Calculated properties

Task: estimate the PBEsol result for HfNbGe2Si2 in C2.
Answer: density of states within about 0.2 eV of the Fermi energy 0.283 states/eV per atom

Task: estimate the PBEsol+U result for CrV3O6 in R3m (lattice parameters set to TiV3O6 values) (remark: doubtful).
Answer: density of states within about 0.2 eV of the Fermi energy 0.488 states/eV per atom